{"formula": "cubic RbPbRhF₆", "sg": "F-43m", "case": "pressure: 6 GPa", "xc": "DFT (PBEsol)", "remark": "doubtful", "harmonic mean of the directional hole effective masses [m0]": 4.495}
{"formula": "monoclinic Cd₂Sn₃O₈", "sg": "C2/m", "xc": "DFT (r2SCAN)", "remark": "doubtful", "harmonic mean of the directional hole effective masses [m0]": 2.956}
{"formula": "HgMnCl6", "sg": "C2/m", "xc": "hybrid DFT (HSE06)", "total magnetic moment per atom [μB/atom]": 0.38}
{"formula": "tetragonal HfTiN", "sg": "P4/nmm", "case": "lattice parameters set to HfCrN values", "xc": "BEEF-vdW", "average DOS within approximately ±0.2 eV of the Fermi level [states/eV per atom]": 0.755}